Calculated properties

According to HSE06 on r²SCAN geometries, a Zn atom (bonded to 4 O and 1 H; to 4 O without the defect; 1.76 Å from the defect) at interstitial H (charge -1; as H on metal; nearest metals Ga at 1.6 Å, Zn at 1.8 Å, Ga at 3.0 Å, Ga at 3.3 Å and Zn at 3.4 Å) in amorphous InGaZnO_x (In/Ga/Zn molar ratio 1/3/2) (remark: such values missed their lab check; a learned potential made the glass; usually not the lowest form at this charge) has a C_Q(⁶⁷Zn) of -20.5 MHz. According to r2SCAN, an O atom (bonded to 3 In; 2.15 Å from the defect) at an O vacancy (charge +2; the missing O was bonded to 1 In and 2 Zn; nearest metals Zn at 2.2 Å, In at 2.6 Å, Zn at 2.9 Å, Zn at 3.2 Å and In at 3.2 Å) in amorphous In-Ga-Zn oxide (In:Ga:Zn = 3:1:2) (remark: such values missed their lab check; a learned potential made the glass) has a ¹⁷O quadrupolar coupling constant C_Q of 4.56 MHz and a quadrupole asymmetry parameter η of 0.83. At the rev-vdW-DF2 on r²SCAN+rVV10 geometries level, one He atom in a-Nb2O5 (at the minimum-energy site of one simulation cell, centre 2.78 Å from the closest atom of the guest-free glass, closest contact He···O = 2.81 Å) (remark: not checked against measurements; a learned potential made the glass) shows a solution energy E_sol (gas-phase reference, negative = bound) of -0.02 eV. According to scalar-relativistic r²SCAN, an isolated pair of neutral Te and I atoms (lowest electronic state found) has a highest occupied molecular orbital (HOMO) energy at r = 0.35 Å of -2.39 eV, a highest occupied molecular orbital (HOMO) energy at r = 0.4 Å of -3.09 eV, a highest occupied molecular orbital (HOMO) energy at r = 0.45 Å of -5.64 eV, a highest occupied molecular orbital (HOMO) energy at r = 0.5 Å of -6.18 eV, a highest occupied molecular orbital (HOMO) energy at r = 0.6 Å of -4.36 eV and a highest occupied molecular orbital (HOMO) energy at r = 0.7 Å of -4.44 eV. According to rev-vdW-DF2, the decomposition of chemisorbed or physisorbed Ti(NH)Cl4 to surface-bound Ti(NH)Cl3 and Cl on N/Ti-terminated TiN(100) has a Ti-Cl separation at the saddle point for the dissociating bond of 3.79 Å, an abs(ν_imag) at the TS, rigid slab of 28 1/cm, a net QTAIM charge on the adsorbate in the transition state of -1.47 e and a ΔZPE‡ (forward) of -0.01 eV. According to RPBE//rev-vdW-DF2, the reaction SiH2I* → SiH2* + I* on Si-terminated NbSi2(10-12) (remark: not checked against measurements; a bond is so stretched that an adsorbate may be little more than its pieces) has a ΔE of reaction with adsorbates at infinite separation of -0.51 eV. At the r²SCAN on r²SCAN+rVV10 geometries level, a surface Ru atom (bonded to 9 Ru, and to O of the adsorbate; 0.1 Å above the adsorbate-free surface's top heavy atom; one of 3 alike) beside the adsorbed product of the step OMe* → O* + CH3* (earlier: OMe is adsorbed alone) on uncovered (0001) face of ruthenium (at a coverage of 0.99/nm²) (remark: the product may have lower forms) shows a net Bader charge of the ruthenium atom in the ground state of 0.21 e, a Bader atomic charge q(Ru) in the core-hole final state, hole charge counted of -0.09 e and a range of initial-state Ru 3d5/2 core-level shifts among like atoms (max − min) of 0.06 eV. At the LAK on r²SCAN geometries level, an O atom (bonded to 1 In, 1 Ga and 2 Zn; to 1 In, 1 Ga and 1 Zn without the defect; 3.69 Å from the defect) at an O vacancy holding one H (charge +1; as H on metal; the missing O was bonded to 1 In, 1 Ga and 2 Zn; nearest metals Zn at 1.7 Å, Zn at 1.8 Å, Ga at 2.1 Å, In at 3.0 Å and Zn at 3.2 Å) in amorphous InGaZnO4 quenched at 3 K/ps (remark: such values missed their lab check; a learned potential made the glass; includes a lasting rearrangement of the glass) shows a ¹⁷O quadrupolar coupling constant C_Q of 1.75 MHz. At the transition-state theory on rev-vdW-DF2//r²SCAN+rVV10 level, the reaction [C5H14NSi]* + Mo(NtBu)2(NMe2)2 → NMe2* + [C5H14NSi]Mo(NtBu)2(NMe2)* (Mo(NtBu)2(NMe2)2 = bis(tert-butylimido)bis(dimethylamido)molybdenum) at a full inhibitor layer of (dimethylamino)trimethylsilane (bound by SiMe3(NMe2) → SiC5H14N* + ½ H2; 2.0 per nm²) on bare Mo(110) (1.54 nm² cell, gas at 10 Pa) (remark: not checked against measurements; the product can fall back, so it assumes a further step that takes 1 s; with estimated vibrations) shows a log10(net TOF / s⁻¹) at 150 °C, without competing reactions of -11.1, a log10(net TOF / s⁻¹) at 250 °C, without competing reactions of -11.3 and a log10(net TOF / s⁻¹) at 350 °C, without competing reactions of -12.6. According to BEEF-vdW on rev-vdW-DF2 geometries, an ordered monolayer of the phosphonic acid C10H6F17O3P (R-PO(OH)2 → RPO3H* + ½ H2, R = 1H,1H,2H,2H-perfluorodecyl) on clean Ta(110) single-crystal surface (remark: not checked against measurements; a small difference, which magnifies errors) has a reaction energy ΔEr per molecule inserted into the monolayer (from 2.61 to 3.26 molecules/nm², negative if downhill) of -2.8 eV and a reaction energy ΔEr per molecule inserted into the monolayer (from 3.26 to 3.72 molecules/nm², negative if downhill) of -3.8 eV. According to HSE06 (partly with r²SCAN force constants) + T-matrix and Boltzmann transport, O on As's site in cubic BAs (F-43m) (charge +1, O relaxed off the site, no free-carrier scattering, 1e20 defects/cm³) (remark: the same calculation in r2SCAN missed its lab check on dopants that give free carriers; from a small supercell, whose images affect the defect strongly) has a lattice thermal conductivity κL at 200 K of 142 W/m-K, a lattice thermal conductivity κL at 400 K of 87.4 W/m-K and a lattice thermal conductivity κL at 600 K of 69.9 W/m-K. According to CCSD(T)//ωB97X-D3(BJ), the gas-phase dissociative electron attachment e⁻ + GeMe3F → GeMe3⁻ + F (remark: not checked against measurements) has a reaction threshold energy from thermochemistry at 0 K of 4.57 eV.